Calculations on Li8PbO6 (R-3) with DFT (PBEsol) (remark: doubtful) yield a direction-averaged hole mass mh (harmonic mean) of 1.708 m_e.

With SevenNet-l3i5 (machine-learned potential), we obtain for Al3 O6 Sc1 (Cm, no. 8) a wavenumber of the lowest-lying optical phonon at the Brillouin zone centre (negative if imaginary) of 140.8 cm⁻¹.